| crystal | space group | case | functional | remark | result |
|---|---|---|---|---|---|
| clean (110) facet of W | - | reaction [C5H14NSi]* + HfI4 → I* + [C5H14NSi]HfI3* at a full inhibitor layer of (dimethylamino)trimethylsilane (bound by SiMe3(NMe2) → SiC5H14N* + ½ H2; 2.0 per nm²), 1.48 nm² supercell | r²SCAN+rVV10 | not checked against measurements; the top may be a constrained point on the way into the layer | energy of the transition state with respect to the separated reactants 0.57 eV; barrier height measured from the adsorbed state 1.03 eV |
| BaCuSb | P63/mmc | r2SCAN structure | r²SCAN with spin–orbit coupling + Boltzmann transport with a constant mean free path | the same calculation in r2SCAN missed its lab check; without dispersion, so weakly bound layers or chains may lie too far apart; its Fermi surface is small, so slight doping could change this greatly; it has a gap, or nearly one, in some functional, so may be no metal; the mean Hall coefficient's sign depends on the scattering that is assumed; so anisotropic that a polycrystal's value can lie far from the mean | low-field ordinary Hall constant at 295 K for a field applied along the a direction (positive if hole-like) -211 ×10⁻¹⁰ m³/C; low-field ordinary Hall coefficient R_H at 295 K for B ∥ c 58.8 ×10⁻¹⁰ m³/C; ordinary ⟨R_H⟩ (295 K, B → 0, orientation average) -121 ×10⁻¹⁰ m³/C |
| TiO2 with a rutile-type crystal structure | - | (101) thin film with in-plane lattice fixed to that of RuO2, P21/c structure, axes as in undistorted rutile | GGA-PBEsol | the same calculation in r2SCAN+rVV10 missed its lab check; r2SCAN+rVV10 missed a lab check of how strain shifts anatase's soft mode; undoped rutile TiO2 comes out much too soft | soft TO mode frequency for E ∥ a 83 1/cm; b-axis soft-mode frequency 132 1/cm; soft-mode frequency ω_s in the c direction 83 1/cm; fraction of the a-axis ionic permittivity due to the soft mode 0.68; b-axis soft-mode contribution normalized to the b-axis ionic dielectric constant 0.90; soft-mode fraction of the ionic dielectric constant along c 0.67 |
| Si(100) slab with HCl uptake of 1.7 molecules per square nanometre, built from the bare p(2×2) surface with buckled dimers | - | 1.18 nm² surface cell | r²SCAN+rVV10 | from a provisional projection | arithmetic mean of the H-Si ICOHP over added H atoms bonded to 1 Si -6.12 eV; average covalent bond order ICOBI between H and Si for newly added H bonded to 1 Si 0.94 |
| isolated neutral Ge–La atom pair | - | lowest state found, referenced to the free atoms | scalar-relativistic MP2 | not checked against measurements | pair interaction energy at an interatomic distance of 1 Å 202.8 eV; pair interaction energy at an interatomic distance of 1.1 Å 135.0 eV; pair interaction energy at an interatomic distance of 1.2 Å 90.93 eV; pair interaction energy at an interatomic distance of 1.3 Å 61.16 eV; pair interaction energy at an interatomic distance of 1.4 Å 40.76 eV; pair interaction energy at an interatomic distance of 1.8 Å 5.664 eV |
| [Ru(C3H2O4)(OH)(H2O)3] in water | - | octahedral, doublet, ligand bound by 2 carboxyl O; ligand, in any protonation state: malonate | ωB97M-V/SMD//B3LYP-D4 with no outer waters | - | lowest Wiberg bond index (WBI) among the Ru–carboxyl O bonds 0.41; largest ruthenium–carboxyl oxygen Wiberg bond order 0.49; WBI of the Ru–O(hydroxide) bond 0.75; smallest Wiberg bond order among the Ru–OH2 bonds 0.26; Ru–H₂O Wiberg bond order (highest value) 0.30 |
| [Ga(H2NSO3)(H2O)5]²⁺(aq) | - | octahedral, singlet, ligand bound by 1 sulfuryl O; ligand, in any protonation state: sulfamate | B3LYP-D4/C-PCM with no outer waters | - | largest harmonic vibrational wave number ν̃ 3786 1/cm |
| interstitial H near the interface of SiO2 on the polar faces of Al0.25Ga0.75N | - | 4.8 Å into the Al0.25Ga0.75N from interface 2, the N face, (000-1), of Al0.25Ga0.75N against SiO2, bonded to 1 N at charge +1, bonded to 2 Al + 1 Ga at charge -1 | TASK | one site in one model; a metastable level in HSE06; the same calculation in HSE06 missed its lab check | ε(0/-1) − E_VBM, Al0.25Ga0.75N 1.30 eV |